Calculated properties

## clinokurchatovite MgCaB2O5
r²SCAN results
shear modulus: 60.9 GPa
Young's modulus: 155 GPa
Poisson ratio: 0.27
density: 3.01 g/cm³
hydrostatic bulk modulus: 106 GPa
universal anisotropy index: 0.59

## 6H-Ru2NdBa3O9
r2SCAN shifted to the HSE06 gap results
refractive index at 589 nm (across c): 2.19
refractive index at 589 nm (along c): 2.75

## ScHfAu2 in P4/mmm
r²SCAN results
field gradient Vzz (Sc): 1.05 ×10²¹ V/m²
field gradient's asymmetry (Sc): 0.00
quadrupole coupling size (Sc): 5.57 MHz
highest NQR line (Sc): 1.19 MHz
field gradient Vzz (Hf): -5.93 ×10²¹ V/m²
field gradient's asymmetry (Hf): 0.00

## Ba2FeInO6 in P4/mmm
r2SCAN+U results
field gradient Vzz (Ba): -1.40 ×10²¹ V/m²
field gradient's asymmetry (Ba): 0.00
quadrupole coupling size (Ba): 7.97 MHz
highest NQR line (Ba): 3.98 MHz
field gradient Vzz (Fe): -11.3 ×10²¹ V/m²
field gradient's asymmetry (Fe): 0.00